formula; space group; case; method; remark; result
ScB₃O₆; Ibam; -; derived from HSE06, and from the study of self-trapping (r²SCAN, with the carrier's self-interaction removed), with any spin-orbit correction; -; computed separation of the self-trapped hole level from the CBM (any SOC correction included in the gap) 3.57 eV
(331) Gd₂Al₃ surface; Fdd2; -; DFT-r2SCAN; -; r2SCAN molecular adsorption energy of H₂O -0.94 eV
TaReSi; Ima2; -; DFT-r2SCAN; -; bulk modulus K 273 GPa
Dy2Ni2Zn; Cmmm; -; DFT-r2SCAN; 4f levels left out; computed electronic band gap 0.00 eV
(0001) Sb₂Se₃ surface; P-31m; -; RPBE; -; E_ad of N using RPBE 2.68 eV
TmAuW₂O₈; P2/c; -; DFT-r2SCAN; 4f moments left out; magnetization M 0.00 Bohr magnetons per atom
(11-20) Li₂CuAs surface; P6₃/mmc; slab: large; DFT-r2SCAN; -; r²SCAN adsorption energy of Cl -2.04 eV
(110) Ga₄SbAs₃ surface; P-43m; -; r²SCAN+rVV10; -; specific surface energy 0.77 J m⁻²
Cu₈InGa₇O₁₆; P1; -; DD-r²SCANH with spin-orbit coupling; -; computed electronic band gap 1.03 eV
TaMo; Cmmm; -; DFT-r2SCAN; -; "density ρ 13.77 g/cc; energy relative to competing phases 94 meV per atom; cohesive energy 6.90 eV/atom; DOS at the Fermi level 0.70 per eV per atom"
HgS₂O₇; P-1; -; DFT-r2SCAN; -; bulk modulus K 16 GPa
AgCr₇N₁₆; Amm2; -; DFT-HSE06; -; computed electronic band gap 0.00 eV
Ce₄AsS₃; I4/mmm; -; r²SCAN+rVV10; -; computed electronic band gap 0.00 eV
Fe₈Ga; R-3; -; DFT-r2SCAN; -; "maximum magnetic moment on an individual atom 2.78 Bohr magnetons; magnetisation μ_0M 2.22 T; magnitude of the spin polarisation P at the Fermi energy 34 %; energy advantage of parallel spin alignment over the best alternative arrangement 263 meV per magnetic atom"
Sr3GaN3; P63/m; -; HSEsol; -; magnetization M 0.00 Bohr magnetons per atom
Y₃AlSe₆; Cmc2₁; -; TASK; -; computed E_g,dir^TASK − E_g,fund^TASK 0.01 eV
CaAg₂Zn₃; P6/mmm; -; DFT-PBEsol; -; cell volume per atom 18.0 Å^3/atom
Gd3ScTa12O36; Cm; -; DFT-r2SCAN; -; "density ρ 8.43 g/cc; energy relative to competing phases 17 meV per atom; cohesive energy 7.39 eV/atom"
Pd₃Cu₃Ga₂; Pmmm; -; DFT-r2SCAN; -; bulk modulus K 166 GPa
BaMg₂₆Se₂₇; Fm-3m; -; r²SCANh; -; computed electronic band gap 3.12 eV
Rh4B; P4/mbm; (001) surface; DFT-r2SCAN; -; specific surface energy 1.43 J m⁻²
Ti6PtZn; Pm-3; (100) surface; DFT-r2SCAN; on the Ti2Zn side of (100); r²SCAN barrier height E_b for dissociative chemisorption of gaseous N₂ 0.00 eV
NiCd₁₅Sn₁₆As₂₄P₈; P1; -; r²SCAN+rVV10; -; bulk modulus K 60 GPa
Mn3Ni12Cu; P4/mmm; -; DFT-r2SCAN; -; "maximum magnetic moment on an individual atom 3.53 Bohr magnetons; magnetisation μ_0M 1.23 T; magnitude of the spin polarisation P at the Fermi energy 60 %; energy advantage of parallel spin alignment over the best alternative arrangement 7 meV per magnetic atom"